Calculated properties

Within HSE06 ΔSCF on r2SCAN+rVV10 geometries, a Hf atom (in C5H6HfO; bonded to O and 5 C, and to 3 O of the surface) of the adsorbed product of the step (O)2Hf(C5H5)(NMe2)* + H2O → (O)2Hf(C5H5)(OH)* + HNMe2 (earlier: HfCp(NMe2)3 binds at O-H and loses NMe2 as HNMe2, then the grafted group loses NMe2 as HNMe2 to another O-H) on (-111)-oriented monoclinic HfO2 after surface hydroxylation (2.3 × 10¹⁴ terminal and 2.3 × 10¹⁴ bridging OH groups/cm²) (coverage 0.76 per nm²) (remark: not checked against measurements; the product may have lower forms; less sure for a transition metal in a compound) is found to have a core-level Hf 4f7/2 binding-energy shift (relative to Hf bonded to 3 N and 5 C in gaseous HfCp(NMe2)3) of 0.72 eV.
A Hf atom (in C12H29HfN3; bonded to 3 N, and to 2 O of the surface) of the adsorbed product of the step O-Hf(NEt2)3* + H → O-Hf(NEt2)2(NEtCHMe)* + H2 (earlier: Hf(NEt2)4 binds at O-H and loses NEt2 as HNEt2) on SiO2(101) (α-cristobalite, single SiOH: 4.9 nm⁻²) (coverage 0.61 per nm²) was studied in PBEsol ΔSCF on r2SCAN+rVV10 geometries (remark: not checked against measurements; the product may have lower forms; less sure for a transition metal in a compound), where its core-level Hf 4f7/2 binding-energy shift (relative to Hf bonded to 4 N in gaseous Hf(NEt2)4) equals 0.73 eV.
Within PBEsol ΔSCF on r2SCAN+rVV10 geometries, a Hf atom (in C9H24HfN3; bonded to 3 N, and to 2 O of the surface) of the adsorbed product of the step O-H* + Hf(NEtMe)4 → O-Hf(NEtMe)3* + HNEtMe on hydroxylated monoclinic ZrO2(-111), with 4.5 bridging OH per nm² (coverage 0.75 per nm²) (remark: not checked against measurements; the product may have lower forms; less sure for a transition metal in a compound) is found to have a core-level Hf 4f7/2 binding-energy shift (relative to Hf bonded to 4 N in gaseous Hf(NEtMe)4) of -0.04 eV.
A Hf atom (in Cl3Hf; bonded to 3 Cl, and to 3 O of the surface) of the adsorbed product of the step O-H* + HfCl4 → O-HfCl3* + HCl on OH-terminated Si(111) (one OH per surface Si atom) (coverage 0.87 per nm²) was studied in PBEsol ΔSCF on r2SCAN+rVV10 geometries (remark: not checked against measurements; an idealized termination; the product may have lower forms; less sure, as electrons probably drifted into a level that the hole pulls down; less sure for a transition metal in a compound), where its core-level Hf 4f7/2 binding-energy shift (relative to Hf bonded to 4 Cl in gaseous HfCl4) equals -2.95 eV.